Computed values

Crystal & Space group & System & Method & Work function [eV] \\
\hline
(100) LaNi$_{2}$SbN surface & Cmcm & d$_{slab}$ = 7.5 Å & r²SCAN & 3.94 \\